Simulation summary

With HSE06 ΔSCF on r2SCAN+rVV10 geometries, we obtain for a surface Si atom (bonded to 3 Ge, and to O of the adsorbate; 1.2 Å below the adsorbate-free surface's top heavy atom) beside reacted O3 (split into O (on Si) and O2 (on Ge and Si)) on Si0.5Ge0.5(100)-(2×1) slab whose dimer atoms each carry one H (surface coverage 0.82 nm⁻²) (remark: one random arrangement of the alloy; other products may be lower) a Si 2p3/2 binding energy (referenced to the vacuum level of the adsorbate-free surface, calibrated to one measured line) of 104.84 eV and a binding energy offset of the silicon 2p3/2 photoemission peak from the substrate's own peak of 0.84 eV.
Calculations on a surface Si atom (bonded to H and 3 O; level with the surface's top heavy atom; one of 4 alike) of α-cristobalite SiO2(101) with 4.9 Si-H per nm² with HSE06 ΔSCF on r2SCAN+rVV10 geometries (remark: its lab check passed, but had no case like this) yield a Si 2p3/2 XPS binding energy on the vacuum scale with single-line experimental calibration of 108.00 eV and a binding energy offset of the silicon 2p3/2 photoemission peak from the substrate's own peak of -0.36 eV.